Crystal & Symmetry & Case & Theory & Remark & Result \\
\hline
RhSi & Pnma & dissolved Mn, rich limits set by the pure elements or spontaneous vacancies, ignoring other compounds & RPBE on r2SCAN geometries & not checked against measurements & equilibrium activation energy of diffusion as an interstitial, from its most stable site (Rh-rich) 2.74 eV; equilibrium activation energy of diffusion as an interstitial, from its most stable site (Si-rich) 3.78 eV \\
iridium oxide & P4₂/mnm & Cr solute, chemical-potential range limited by precipitation of the pure elements or by vacancies forming spontaneously, without other compounds as competing phases & RPBE on r2SCAN geometries & not checked against measurements & equilibrium activation energy of diffusion as an interstitial, from its most stable site (Ir-rich) 4.86 eV; equilibrium activation energy of diffusion as an interstitial, from its most stable site (O-rich) 6.68 eV \\
molybdenum phosphide & P6̄m2 & Ni solute, chemical-potential range limited by precipitation of the pure elements or by vacancies forming spontaneously, without other compounds as competing phases & RPBE on r2SCAN geometries & not checked against measurements & equilibrium activation energy of diffusion as an interstitial, from its most stable site (Mo-rich) 2.94 eV; equilibrium activation energy of diffusion as an interstitial, from its most stable site (P-rich) 3.82 eV \\
Ta2C & P-3m1 & dissolved Ga, rich limits set by the pure elements or spontaneous vacancies, ignoring other compounds & DFT-r2SCAN & not checked against measurements & equilibrium activation energy of diffusion as an interstitial, from its most stable site (Ta-rich) 5.78 eV; equilibrium activation energy of diffusion as an interstitial, from its most stable site (C-rich) 6.88 eV \\
TaN & P-62m & dissolved Mg, rich limits set by the pure elements or spontaneous vacancies, ignoring other compounds & PBEsol on r2SCAN geometries & not checked against measurements; may not be converged with the cell's size; this route is in doubt & equilibrium activation energy of diffusion as an interstitial, from its most stable site (Ta-rich) 9.65 eV; equilibrium activation energy of diffusion as an interstitial, from its most stable site (N-rich) 12.34 eV \\